luzonite Ga$_{0.75}$Al$_{0.25}$As, Mo$_{Al}$, alloy with ordered site occupancies; DD-RSH-CAM; distance from the Mo atom to its nearest neighbour, As (charge +1) 2.46 Å; displacement of the Mo atom from the lattice site (charge +1) 0.02 Å; distance from the Mo atom to its nearest neighbour, As (charge 0) 2.49 Å; displacement of the Mo atom from the lattice site (charge 0) 0.15 Å; distance from the Mo atom to its nearest neighbour, As (charge -1) 2.52 Å; displacement of the Mo atom from the lattice site (charge -1) 0.05 Å
alpha-Al2O3 in R-3c, Ca on Al's site next to N on O's site, charge +1, spin 1/2, about C1 symmetry, nucleus: Al with 4 O at 1.75 to 2.13 Å and 1 N at 1.88 Å, 1.88 Å from the atom with the most spin; HSE06 (remark: this charge is never the stable one; the isotropic part lacks core polarization); principal ²⁷Al hyperfine value (smallest in size) -0.71 MHz; principal ²⁷Al hyperfine value (middle in size) -7.57 MHz; principal ²⁷Al hyperfine value (largest in size) -7.90 MHz
GaAs, Si$_{Ga}$-V$_{As}$ complex, charge +1, spin 1/2, about Cs symmetry, nucleus: Ga with 4 As at 2.44 to 2.49 Å, 4.04 Å from the atom with the most spin; HSE06 (remark: this charge is never the stable one; the isotropic part lacks core polarization); principal ⁶⁹Ga hyperfine value (smallest in size) 54.1 MHz; principal ⁶⁹Ga hyperfine value (middle in size) 55.1 MHz; principal ⁶⁹Ga hyperfine value (largest in size) 78.0 MHz
surface reaction CF$_{3}$CCHC(CF$_{2}$)O* → CF$_{2}$CCHC(CF$_{2}$)O* + F* over θ-CuAl$_{2}$(101) (Al/Cu termination); harmonic transition-state theory on optB88-vdW//rev-vdW-DF2 (remark: the same calculation in rev-vdW-DF2 missed its lab check on barriers); log10 of the forward rate constant in s⁻¹ (200 °C) 10.2; log10 of the forward rate constant in s⁻¹ (300 °C) 10.6; log10 of the forward rate constant in s⁻¹ (400 °C) 10.9; log10 of the backward rate constant in s⁻¹ (300 °C, per site at unit coverages) -1.8
gaseous RhClBr, name: bromochlororhodium; G0W0@ωB97X-D3(BJ)//ωB97X-D3(BJ) (remark: not checked against measurements); binding energy of occupied level 7 (counted from the highest, with levels of like energy grouped) 12.1 eV; binding energy of occupied level 8 (counted from the highest, with levels of like energy grouped) 12.2 eV; binding energy of occupied level 9 (counted from the highest, with levels of like energy grouped) 14.0 eV; binding energy of occupied level 10 (counted from the highest, with levels of like energy grouped) 14.0 eV; binding energy of occupied level 11 (counted from the highest, with levels of like energy grouped) 15.1 eV; binding energy of occupied level 12 (counted from the highest, with levels of like energy grouped) 24.0 eV
wurtzite GaN with Sr on 8.33% of the cation sites and Hf on 8.33% of the cation sites, stress-free, one quasi-random Ga40Sr4Hf4N48 cell, single domain; LDA (remark: not checked against measurements); piezoelectric constant e33 0.97 C/m²; piezoelectric constant e31 -0.47 C/m²; piezoelectric constant e15 -0.35 C/m²; piezoelectric constant e31,f of a clamped film -0.82 C/m²
gas-phase protolysis MoO2(acac)2 + N2H4 → MoO2(NH2NH)(acac) + Hacac, Hacac: acetylacetone (enol), acac: acetylacetonate; PBE0-D3(BJ)//ωB97X-D3(BJ) (remark: the same calculation in ωB97M-V missed its lab check on activation energies; the saddle lies below the separated products); activation enthalpy at 298 K (from separated reactants, singlet path) 5.3 kJ/mol
bixbyite In$_{2}$O$_{3}$ in Ia$\bar{3}$, Hf$_{In}$-Zn$_{In}$ complex, charge 0, on the In site with 6 O at 2.13 to 2.23 Å and the In site with 6 O at 2.18 Å, atom: O with 1 Hf at 2.12 Å, 2 In at 2.13 to 2.19 Å and 1 Zn at 2.24 Å, 2.1 Å from the defect; r2SCAN ΔSCF (remark: such values missed their lab check); core-level O 1s binding-energy shift (relative to the perfect crystal) -0.10 eV; initial-state part of the O 1s shift (relative to the perfect crystal) -0.21 eV; final-state (screening) part of the O 1s shift (relative to the perfect crystal) 0.11 eV
a 3-atom Re cluster on α-cristobalite SiO2(101) with 4.9 single silanols per nm²; r2SCAN+rVV10 (remark: this method missed its lab check; reactions weren't searched for, so a lower one may exist); energy of a form that breaks surface bonds, relative to the lowest intact form -2.21 eV
Sc(Me-amd)Cp2 adsorbed on Sc/Si-terminated ScSi(010) (axes c < a < b), Me-amd: N,N'-dimethylacetamidinate; rev-vdW-DF2 (remark: this method missed its lab check on binding energies; an adsorbate's ring lies on the surface, and has nearly left its metal; some starts fell apart, so it may be short-lived); harmonic free energy of adsorption at 10 Pa (200 °C) -0.89 eV; harmonic free energy of adsorption at 10 Pa (300 °C) -0.52 eV; harmonic free energy of adsorption at 10 Pa (400 °C) -0.16 eV
wurtzite BeO in P6$_{3}$mc, V$_{Be}$, spin state with total moment 2 μB for defect charge 0 and 1 μB for defect charge -1; HISS (remark: the carrier changes its orbital on the way; such barriers missed their lab check, and real ones can be far lower); Marcus capture barrier (hole capture at charge -1) 0.16 eV
lanthanum-doped HfO$_{2}$/SiO$_{2}$ on (001) silicon, added F atom (bonded to 1 Si at 1.60 Å; 0.7 Å into the amorphous SiO2 from the Si/SiO2 interface at the channel's upper face) at a Si dangling bond (backed by two Si and one O) with added F (charge 0; 0.1 Å into the amorphous SiO2 from the Si/SiO2 interface at the channel's upper face) in a stack; HSE06 (remark: one small model of the interface); intrinsic-atomic-orbital (IAO) charge of F (ground state) -0.54 e